Within PBEsol, Cd2Hg4Te3SSe2 in P1 is found to have a transverse acoustic velocity v_T in polycrystalline form of 1.386 km/s and a Θ_D (elastic) of 148.4 K.
Cu3Sc2AlO6 in C2/m was studied in PBEsol, where its transverse acoustic velocity v_T in polycrystalline form equals 3.392 km/s and its Θ_D (elastic) equals 499.9 K.